Simulation summary

We ran MACE-MPA-0 (machine-learned potential) on manganese gold fluoride (MnAuF₆) (R3̄) (remark: doubtful: it relaxed to a cell whose proportions differ from the given one's by over 8%) and found that its lowest ω_opt(Γ) (< 0 if imaginary) is -258.4 cm⁻¹.

We ran MACE-MPA-0 (machine-learned potential) on the Co-Cu-Bi compound CoCuBi₃ (P6₃mc) and found that its lowest ω_opt(Γ) (< 0 if imaginary) is 34.18 cm⁻¹.

When Mg3SnPb2As3Sb3 (Cm) is calculated with PBEsol, the lowest ω_opt(Γ) (< 0 if imaginary) is 33.28 cm⁻¹.

We ran r²SCAN on lithium orthotellurate (Li₆TeO₆) (R3̄) and found that its lowest ω_opt(Γ) (< 0 if imaginary) is 121.5 cm⁻¹, its average high-frequency dielectric constant is 2.900, its zero-frequency electronic refractive index (directional average) is 1.703 and its refractive index difference n_e − n_o is -0.001.

We ran PET-OMat-S (machine-learned potential) on calcium platinum silicide (Ca₂Pt₆Si) (C2/m) and found that its lowest ω_opt(Γ) (< 0 if imaginary) is 56.83 cm⁻¹.

We ran PBEsol on Ti₄InN₂S (P6̄m2) and found that its lowest ω_opt(Γ) (< 0 if imaginary) is 81.13 cm⁻¹.

When hafnium gallium carbide (Hf₂Ga₂C) (R3̄m) is calculated with HSE06, the lowest ω_opt(Γ) (< 0 if imaginary) is 72.00 cm⁻¹.

When CaFe7O12 (Im-3) is calculated with SevenNet-0 (machine-learned potential) (remark: not the ground state), the lowest ω_opt(Γ) (< 0 if imaginary) is -112.5 cm⁻¹.